First-principles data

Within r2SCAN shifted to the HSE06 gap + SOC, PbS3 (P21/m) is found to have a theoretical blueshift of the absorption onset from the bandgap of 0.11 eV, a direct absorption onset at α = 10 μm⁻¹ of 1.46 eV, an α at 589 nm (direct transitions only) of 29 per μm and an ideal PCE at 0.5 μm absorber thickness (direct transitions only) of 17.8 %.
Within r2SCAN shifted to the HSE06 gap + SOC, Ca2ZnBiSb (Pmmn) is found to have a theoretical blueshift of the absorption onset from the bandgap of 0.17 eV, a direct absorption onset at α = 10 μm⁻¹ of 1.58 eV, an α at 589 nm (direct transitions only) of 35 per μm and an ideal PCE at 0.5 μm absorber thickness (direct transitions only) of 1.4 %.
K2PdBrCl3 (Amm2) was studied in r2SCAN+rVV10 shifted to the HSE06 gap, where its theoretical blueshift of the absorption onset from the bandgap equals 1.09 eV, its direct absorption onset at α = 10 μm⁻¹ equals 4.29 eV, its α at 589 nm (direct transitions only) equals 0.00 per μm and its ideal PCE at 0.5 μm absorber thickness (direct transitions only) equals 1.0 %.
PtBa5As2O (Cmc21) was studied in r2SCAN+rVV10 shifted to the HSE06 gap, where its theoretical blueshift of the absorption onset from the bandgap equals 0.02 eV, its direct absorption onset at α = 10 μm⁻¹ equals 1.77 eV, its α at 589 nm (direct transitions only) equals 25 per μm and its ideal PCE at 0.5 μm absorber thickness (direct transitions only) equals 32.2 %.
K3LaY2Te6 (C2/m) was studied in r2SCAN+rVV10 shifted to the HSE06 gap, where its theoretical blueshift of the absorption onset from the bandgap equals 0.77 eV, its direct absorption onset at α = 10 μm⁻¹ equals 2.97 eV, its α at 589 nm (direct transitions only) equals 0.00 per μm and its ideal PCE at 0.5 μm absorber thickness (direct transitions only) equals 5.0 %.
V3SBr6Cl (Cm) was studied in r2SCAN+U+rVV10 shifted to the HSE06 gap, where its theoretical blueshift of the absorption onset from the bandgap equals 0.07 eV, its direct absorption onset at α = 10 μm⁻¹ equals 2.66 eV, its α at 589 nm (direct transitions only) equals 0.00 per μm and its ideal PCE at 0.5 μm absorber thickness (direct transitions only) equals 18.8 %.
Within r2SCAN shifted to the HSE06 gap, Sn3Ho2Pb3S12 (Pmc21) (remark: 4f levels left out) is found to have a theoretical blueshift of the absorption onset from the bandgap of 0.52 eV, a direct absorption onset at α = 10 μm⁻¹ of 2.73 eV, an α at 589 nm (direct transitions only) of 2.7 per μm and an ideal PCE at 0.5 μm absorber thickness (direct transitions only) of 19.3 %.
Mg3LaP3 (P63/mmc) was studied in r2SCAN shifted to the HSE06 gap, where its theoretical blueshift of the absorption onset from the bandgap equals 0.63 eV, its direct absorption onset at α = 10 μm⁻¹ equals 2.43 eV, its α at 589 nm (direct transitions only) equals 1.7 per μm and its ideal PCE at 0.5 μm absorber thickness (direct transitions only) equals 14.5 %.
Within r2SCAN shifted to the HSE06 gap + SOC, Bi2AgSbS5 (Cmc21) is found to have a theoretical blueshift of the absorption onset from the bandgap of 0.11 eV, a direct absorption onset at α = 10 μm⁻¹ of 1.74 eV, an α at 589 nm (direct transitions only) of 24 per μm and an ideal PCE at 0.5 μm absorber thickness (direct transitions only) of 23.6 %.
Tb5C2Br9 (P21/c) was studied in r2SCAN+rVV10 shifted to the HSE06 gap (remark: 4f levels left out), where its theoretical blueshift of the absorption onset from the bandgap equals 0.45 eV, its direct absorption onset at α = 10 μm⁻¹ equals 2.81 eV, its α at 589 nm (direct transitions only) equals 0.39 per μm and its ideal PCE at 0.5 μm absorber thickness (direct transitions only) equals 15.6 %.
CrCsP2O2Se4S (C2) was studied in r2SCAN+rVV10 shifted to the HSE06 gap, where its theoretical blueshift of the absorption onset from the bandgap equals 0.02 eV, its direct absorption onset at α = 10 μm⁻¹ equals 0.95 eV, its α at 589 nm (direct transitions only) equals 19 per μm and its ideal PCE at 0.5 μm absorber thickness (direct transitions only) equals 29.9 %.
BaBSe3 (P21/c) was studied in r2SCAN+rVV10 shifted to the HSE06 gap, where its theoretical blueshift of the absorption onset from the bandgap equals 0.12 eV, its direct absorption onset at α = 10 μm⁻¹ equals 2.28 eV, its α at 589 nm (direct transitions only) equals 0.00 per μm and its ideal PCE at 0.5 μm absorber thickness (direct transitions only) equals 17.0 %.